Compound, Symmetry, Theory, "Lattice contribution to the thermal conductivity at room temperature, maximized over direction (Boltzmann equation, r2SCAN functional) [W/(m K)]"
defect chalcopyrite Hg2SnSe4, I-4, r2SCAN, 1.02